Computed values

[DFT (r2SCAN)] amorphous gallium zinc oxide with an atomic Ga:Zn ratio of 2:1, O atom (bonded to 2 Ga and 2 Zn; 3.06 Å from the defect) at interstitial H (charge -1; as a hydroxyl; nearest metals Ga at 2.4 Å, Zn at 2.7 Å, Ga at 2.7 Å, Ga at 3.0 Å and Zn at 3.1 Å) (remark: not checked against measurements; a learned potential made the glass; metals trap two of the electrons; without the cell's charged background, about 0.2 eV higher per unit of positive charge; with the core hole its sign may differ): O 1s binding energy shift in the initial-state approximation, relative to the O mean in the pristine film = 0.05 eV, initial-state ΔBE(O 1s) vs. the same atom without the defect = 0.09 eV